DFT results

Crystal, Space group, System, Functional, on-site magnetic moment of the solute [μ_B], Change in total magnetic moment due to the defect [μ_B]
Ni, Fm-3m, "Mg on Ni's site next to a vacancy of Ni, in the lowest form on its migration path", RPBE, -0.1, -2.4
bcc iron, -, substitutional niobium atom (Nb(Fe)), PBEsol, -0.4, -3.2